Simulation summary

Task: estimate the r2SCAN+rVV10 result for an isolated Hf adatom at the A step of stepped Au(111) (square microfacet) (remark: this method missed its lab check on metal adatoms; the adatom is metastable, as it's lower once it enters or rearranges the surface).
Answer: adsorption energy at the step's foot, from the free atom (negative if bound) -6.534 eV

Q: What does ωB97X-D3(BJ) give for the transition state of the gas-phase protolysis Ru(CH2CHCH2)2(cod) + HCOOH → Ru(CH2CHCH2)(HCOO)(cod) + CH3CHCH2 (singlet path; cod: 1,5-cyclooctadiene)?
A: The magnitude of the imaginary frequency is 1275 cm-1, the Ru-H distance (additional bond between the two reactants) is 2.02 Å, the Ru-H Mayer bond order (additional bond between the two reactants) is 0.20 and the total Hirshfeld charge on the first reactant's atoms is 0.11 e.

Task: estimate the harmonic transition-state theory on rev-vdW-DF2 result for the reaction Rh(EtCp)(chd)* → Rh(cyclo[CH2CHCHCHCHCH])(EtCp)* + H* on Rh(111) precovered with 10.2 H per nm² (1.57 nm² cell, chd: 1,3-cyclohexadiene) (remark: this method missed its lab check on clean surfaces' barriers; may be too fast, as any rise to the separated fragments isn't counted).
Answer: log10 of the forward rate constant in s⁻¹ (200 °C) 6.7, log10 of the forward rate constant in s⁻¹ (300 °C) 7.8 and log10 of the forward rate constant in s⁻¹ (400 °C) 8.6

Task: estimate the PBEsol ΔSCF on r2SCAN+rVV10 geometries result for an O atom (in C2H3O2; bonded to C, and to In of the surface) of reacted acetic acid (split into C2H3O2 (on In) and H (on O)) on In2O3(111) (bixbyite, hydroxylated, bridging OH: 3.4 nm⁻²) (at a coverage of 0.56/nm²) (remark: other products may be lower).
Answer: core-level O 1s binding energy (from the vacuum level of the adsorbate-free surface, calibrated to one measured line) 536.17 eV and core-level O 1s binding-energy shift (relative to the substrate's own line) 2.11 eV

Q: What does HSE06 give for a W-for-In substitution complexed with antisite Zn on the Ga sublattice (W_In–Zn_Ga) in IGZO (InGaZnO4) [P2/m] (Ga and Zn ordered in rows, charge 0, spin 1, on the In site with 6 O at a mean 2.19 Å, about Cs symmetry, nucleus: In with 6 O at 2.14 to 2.24 Å, 3.34 Å from the atom with the most spin, mean of 2 alike) (remark: sensitive to the k-mesh; the isotropic part lacks core polarization)?
A: The principal ¹¹⁵In hyperfine value (smallest in size) is 229 MHz, the principal ¹¹⁵In hyperfine value (middle in size) is 230 MHz and the principal ¹¹⁵In hyperfine value (largest in size) is 237 MHz.

Q: What does HSE06-D3//r2SCAN+rVV10 give for NF3 on the bare (10-10) surface of wurtzite ZnO (molecular adsorption, coverage 0.75 nm⁻²) (remark: not checked against measurements; at best metastable, as a reacted form is lower in r2SCAN+rVV10)?
A: The adsorption energy (negative if bound) is -0.30 eV.

Task: estimate the r2SCAN ΔSCF on r2SCAN+rVV10 geometries result for a C atom (bonded to H, 2 C and Y; one of 12 alike) of intact adsorbed Y(EtCp)3 on α-cristobalite SiO2(101) surface with 4.9 single silanol groups per nm² (at a coverage of 0.61/nm²) (remark: its lab check passed, but had no case like this).
Answer: core-level C 1s binding energy (from the vacuum level of the adsorbate-free surface, calibrated to one measured line) 288.90 eV

Task: estimate the RPBE result for a near-interface Ga dangling bond with three N back-bonds at SiO2 on both polar faces of GaN (0.7 Å into the GaN from interface 1, the Ga face, (0001), of GaN against SiO2, total charge 0, reaction: Ga• + HCl → Ga-Cl + H) (remark: one path at one site in one model; the released atom ends up bonded, not free; an end point may not be fully relaxed; the path dips below its start; not checked against measurements).
Answer: energy of the initial state relative to the neutral dangling bond alone and HCl in the gas 1.34 eV

Q: What does optB88-vdW//rev-vdW-DF2 give for AlH(N(CH3)2)* → AlH* + N(CH3)2* on the Al-terminated NiAl(100) surface (remark: this method puts whole depositions too far uphill)?
A: The reaction energy (each species adsorbed separately) is -0.30 eV.

Task: estimate the HSE06 result for a Mo interstitial defect (Mo_i) in 4H-silicon carbide [P6_3mc] (4H polytype, charge +1, spin 1/2, about C3v symmetry, nucleus: Si with 4 C at 1.78 to 2.06 Å and 1 Mo at 2.19 Å, 2.19 Å from the atom with the most spin, mean of 3 alike) (remark: the isotropic part lacks core polarization).
Answer: isotropic ²⁹Si hyperfine coupling a 14.4 MHz and axial ²⁹Si hyperfine coupling b (A∥ = a + 2b) -1.40 MHz

Q: What does PBEsol + non-self-consistent spin-orbit coupling on rescaled r2SCAN geometries give for a free-standing 1.13 nm thick (11-20) film of MoP [P-6m2] (7 atomic layers, with 5.6 O atoms/nm² adsorbed in an ordered layer on the top face, 300 K, current along [1-100]) (remark: not checked against measurements; functionals differ widely on its moments; run without spin, though it may be magnetic)?
A: The ballistic conductance per width (Fermi level shifted by -0.2 eV) is 4.50 G₀/nm, the ballistic conductance per width (Fermi level shifted by -0.1 eV) is 4.08 G₀/nm, the ballistic conductance per width (Fermi level shifted by +0.1 eV) is 3.87 G₀/nm and the ballistic conductance per width (Fermi level shifted by +0.2 eV) is 3.63 G₀/nm.

Task: estimate the HISS result for F_O in amorphous Ga-Zn oxide (Ga:Zn = 2:1) (remark: a learned potential made the glass; not checked against measurements).
Answer: standard deviation over sites of the reaction energy of filling the O vacancy (from ½F2, charge 0 when empty and +1 when filled, Fermi level at the conduction band minimum) 0.42 eV and standard deviation over sites of the reaction energy of filling the O vacancy (from ½F2, charge +2 when empty and +1 when filled, Fermi level at the conduction band minimum) 0.49 eV

Q: What does HSE06-D3(BJ)//r2SCAN+rVV10 give for the etch step (*Ge)2GeCl2 → the surface without it + GeCl2(g) (GeCl2 leaving; once the site has reacted with 1 HCl) on Ge(100)(2×1) with two H atoms per dimer (one on each Ge) (1.28 nm² surface cell) (remark: its k-points omit Γ, so the gap may be too wide; the saddle may be that of another motion)?
A: The calculated gap of the thin slab with its surface states (at the transition state) is 0.74 eV.

Q: What does rev-vdW-DF2 give for the reaction N2H4* → NH2NH* + H* on Mo(321) precovered with 2.7 CH2CHCH2 per nm² (1.11 nm² cell)?
A: The N-H distance in the transition state (breaking bond) is 1.30 Å, the magnitude of the transition state's imaginary frequency (rigid slab) is 1120 cm-1, the net Bader charge on the adsorbate in the transition state is -0.36 e and the zero-point correction to the forward barrier is -0.18 eV.

Q: What does DD-RSH-CAM give for an Ag-for-Al substitution (Ag_Al) in AlAs4In3 [P-43m] (ordered phase of the alloy)?
A: The distance from the Ag atom to its nearest neighbour, As (charge 0) is 2.54 Å, the displacement of the Ag atom from the lattice site (charge 0) is 0.07 Å, the distance from the Ag atom to its nearest neighbour, As (charge -1) is 2.56 Å, the displacement of the Ag atom from the lattice site (charge -1) is 0.01 Å, the distance from the Ag atom to its nearest neighbour, As (charge -2) is 2.56 Å and the displacement of the Ag atom from the lattice site (charge -2) is 0.01 Å.

Q: What does PBEsol on r2SCAN geometries give for one impact of a neutral 25 eV Ar atom on hydroxylated monoclinic HfO2(-111), with 2.3 terminal OH and 2.3 bridging OH per nm², after adding 3.1 HF per nm² (at normal incidence, lateral offsets 0.31 Å from Hf (2.1 Å down from the top) and 1.68 Å from O (1.6 Å down from the top), surface at 0 K, at F_max on the projectile) (remark: not checked against measurements; one trajectory, not a mean)?
A: The potential energy (relative to the slab at rest and the projectile far away) is 20.05 eV.

Q: What does r2SCAN+rVV10 on r2SCAN geometries give for cleavage fracture on (0001) planes in tantalum mononitride (TaN) [P-62m] (ε polymorph, split-plane cleavage (one layer's atoms shared across the two surfaces), one face N-terminated, the other exposing Ta and N) (remark: not checked against measurements; r2SCAN probably overstates the clean faces' magnetism)?
A: The relaxed work of separation (both faces together, in the 1×1 cell) is 7.41 J/m².

Task: estimate the optB88-vdW//rev-vdW-DF2 result for Al(EtCp) adsorbed on Al-terminated Ni2Al3(10-11) (remark: the same calculation in rev-vdW-DF2 missed its lab check on binding energies).
Answer: harmonic free energy of adsorption at 10 Pa (200 °C) -0.57 eV, harmonic free energy of adsorption at 10 Pa (300 °C) -0.30 eV and harmonic free energy of adsorption at 10 Pa (400 °C) -0.04 eV

Task: estimate the LAK on r2SCAN geometries result for an In atom (bonded to 5 O and 1 H; to 6 O without the defect; 2.19 Å from the defect) at an O vacancy holding one H (charge -1; as H on metal; the missing O was bonded to 2 In, 1 Ga and 1 Zn; nearest metals In at 2.0 Å, In at 2.2 Å, Zn at 2.5 Å, Ga at 3.0 Å and Zn at 3.1 Å) in amorphous In-Ga-Zn-O (In:Ga:Zn = 2:1:3) (remark: such values missed their lab check, which had only other elements; a learned potential made the glass; metals trap two of the electrons, and in HSE06 such forms are almost never as stable as charge +1).
Answer: quadrupole coupling C_Q of ¹¹⁵In 210 MHz

Q: What does r2SCAN on r2SCAN+rVV10 geometries give for an F atom (bonded to Si of the surface) of reacted NF3 (split into F2N (on Ge) and F (on Si)) on (100) surface of Si0.5Ge0.5 with each dimer capped by OH at silicon and H at germanium, the groups alternating sides along the row (at a coverage of 0.82/nm²) (remark: one random arrangement of the alloy; other products may be lower)?
A: The Bader charge of F (ground state) is -0.87 e, the Bader charge of F (with the core hole, counting its charge) is -0.06 e and the adsorbate's gain of Bader electrons with the core hole (which overstates the charge transfer) is 0.19.

Q: What does HSE06 on r2SCAN geometries give for an O atom (bonded to 2 Ga and 1 Zn; 3.12 Å from the defect) at interstitial H (charge -1; as a hydroxyl; nearest metals Ga at 2.4 Å, Ga at 2.5 Å, Ga at 2.6 Å, Ga at 2.6 Å and Ga at 2.9 Å) in amorphous Ga-Zn oxide (Ga:Zn = 5:1) (remark: such values missed their lab check; a learned potential made the glass; metals trap two of the electrons; includes a lasting rearrangement of the glass)?
A: The quadrupole coupling C_Q of ¹⁷O is 5.44 MHz.

Q: What does transition-state theory on rev-vdW-DF2//r2SCAN+rVV10 give for the reaction O-AlMe(OiPr)* + H2O2 → O-Al(OMe)(OiPr)* + H2O (oxidant's insertion; following O-H* + AlMe2(OiPr) → O-AlMe(OiPr)* + CH4; the grafted Al is bonded to one O and one OH of the surface) on hydroxylated α-Al2O3(0001) surface (15.3 bridging OH nm⁻²) (1.37 nm² surface cell) (remark: not checked against measurements)?
A: The log10 of the rate of crossing the barrier in s⁻¹ (from the gas at 1 Torr, per free site, 400 °C) is 4.6, the log10 of the rate constant of crossing the barrier in s⁻¹ (from the adsorbed state, 100 °C) is 6.8, the log10 of the rate constant of crossing the barrier in s⁻¹ (from the adsorbed state, 200 °C) is 8.0, the log10 of the rate constant of crossing the barrier in s⁻¹ (from the adsorbed state, 300 °C) is 8.8 and the log10 of the rate constant of crossing the barrier in s⁻¹ (from the adsorbed state, 400 °C) is 9.4.

Q: What does r2SCAN give for Pmc2₁ MgZnO2 with an Ga-for-Zn substitution level of 3.12% (6.6×10²⁰ cm⁻³) (ordered alloy, neutral dopants in a periodic supercell, undoped r2SCAN lattice parameters, without SOC) (remark: the same calculation in HSE06 missed its lab check)?
A: The Fermi level above the valence band edge is 3.363 eV, the rise of the absorption edge is 0.713 eV, the optical effective mass of the electrons is 0.438 m_e and the unscreened plasma energy is 1.44 eV.

Q: What does r2SCAN+rVV10 give for the reaction Si-N + HCl → Si-Cl + H-N of one molecule with one Si-N bond in non-crystalline Si2N2O (on average for 3 bonds taken as representative) (remark: this method missed its lab check on reaction energies; a learned potential made the glass; many such bonds gave no path; at some sites the attacked bond doesn't fully break)?
A: The reaction energy (from the free gas and the empty glass, negative if favourable) is 1.18 eV.